DFT results

With r²SCAN, we obtain for clinopyroxene GeMgO3 (C2/c) an energy separation between the two highest valence bands of 0.42 eV.

With r2SCAN+rVV10, we obtain for Co2La5Te2 (Cmcm) a Co–Co nearest-neighbor distance of 2.30 Å, a first-neighbor distance r(La–Co) of 2.92 Å and a first-neighbor distance r(La–Te) of 3.29 Å.